Within DFT (PBEsol), Ga4NAs3 (Cm) (+0.75% shear strain between [010] and [100]) is found to have an electronic DOS in a window of about ±0.2 eV centered on the Fermi energy of 0.061 states/eV per atom, a strain energy of 0.129 meV per atom and a shear stress component of 0.283 GPa.
UCoP2 (P4/nmm) (uniaxial [001] strain of +3%, laterally clamped) was studied in MGGAC (remark: doubtful), where its electronic DOS in a window of about ±0.2 eV centered on the Fermi energy equals 0.549 states/eV per atom, its spin polarization around the Fermi energy equals 49.70 % and its maximum local spin moment equals 2.099 μ_B.
Mn8Ge (I4/mmm) ((001) plane strained biaxially by -0.8%) was studied in HSEsol, where its electronic DOS in a window of about ±0.2 eV centered on the Fermi energy equals 0.515 states/eV per atom, its strain energy equals 1.618 meV per atom and its mean in-plane stress (negative in compression) equals -3.194 GPa.
Within DFT (PBEsol), BaMgAu (P-62m) (uniaxial [11-20] strain of +3%, laterally clamped) (remark: doubtful: the cells may differ in a second way, such as a distortion that only some of them made, so their differences needn't come from the stated change) is found to have an electronic DOS in a window of about ±0.2 eV centered on the Fermi energy of 0.765 states/eV per atom.
Within DFT (r2SCAN), PbGeSi (P-3m1) (+2.4% equibiaxial strain in (0001), other strain components zero) is found to have an electronic DOS in a window of about ±0.2 eV centered on the Fermi energy of 0.475 states/eV per atom, a strain energy of 11.80 meV per atom and a mean in-plane stress (negative in compression) of 2.623 GPa.
Within DFT-LDA, CrOsCo4Al2 (R-3m) is found to have an electronic DOS in a window of about ±0.2 eV centered on the Fermi energy of 0.898 states/eV per atom, a spin polarization around the Fermi energy of 39.33 % and a maximum local spin moment of 1.937 μ_B.
Within DFT (r2SCAN), La2Al2Pb3Ge (P3m1) (uniaxial strain ∥ [11-20]: +1.6%) is found to have an electronic DOS in a window of about ±0.2 eV centered on the Fermi energy of 0.499 states/eV per atom.
Within vdW-DF2, FeCo3Ge (Cmcm) is found to have an electronic DOS in a window of about ±0.2 eV centered on the Fermi energy of 0.775 states/eV per atom, a spin polarization around the Fermi energy of -38.24 % and a maximum local spin moment of 2.635 μ_B.
Within DFT-LDA, Cr3Ge (Fm-3m) (+1% equibiaxial strain in (111), other strain components zero) is found to have an electronic DOS in a window of about ±0.2 eV centered on the Fermi energy of 1.060 states/eV per atom, a mean Fermi speed of 2.752 10⁵ m/s, a maximum local spin moment of 0.000 μ_B and a spin polarization around the Fermi energy of -76.33 %.
Within BLYP, RhCu5 (Cmmm) is found to have an electronic DOS in a window of about ±0.2 eV centered on the Fermi energy of 0.464 states/eV per atom.
MnRu2Li (Fm-3m) was studied in PBEsol+SOC (remark: not the ground state), where its electronic DOS in a window of about ±0.2 eV centered on the Fermi energy equals 1.159 states/eV per atom, its maximum local spin moment equals 0.793 μ_B and its largest absolute orbital contribution to an atom's magnetic moment equals 0.028 μ_B.
Sr3PtAl2InPb2 (Amm2) was studied in DFT-LDA, where its electronic DOS in a window of about ±0.2 eV centered on the Fermi energy equals 0.424 states/eV per atom.